First-principles data

We ran r²SCAN+rVV10 on a B atom (bonded to 3 F, and to N of the surface) of intact adsorbed BF3 on (0001) face of beta-Si₃N₄ bearing 6.0 NH₂ and 6.0 NH species per square nanometre (coverage 0.67 per nm²) and found that its smallest bond length d(B–F) is 1.38 angstrom, its longest B–F bond length is 1.39 angstrom, its B(adsorbate)-N(surface) bond distance is 1.62 angstrom and its z coordinate relative to the highest non-hydrogen atom of the slab without adsorbate is 1.5 angstrom.